First-principles data

r²SCAN molecular dynamics predicts that the recoil ejection of NH from the surface of β-Si3N4(0001) with 6.0 F and 6.0 NH per nm² (recoil: 12.06 eV to whole NH, direction: outward normal, N-Si bonds to surface: 2, depth of group's N below highest atom: 1.32 Å, cell: 1.50 nm², temperature: 0 K, one trajectory) has a restoring force on the NH group at t = 65.06 fs of 0.28 eV/Å, a restoring force on the NH group at t = 84.9 fs of 0.01 eV/Å and a restoring force on the NH group at t = 105.01 fs of 0.02 eV/Å.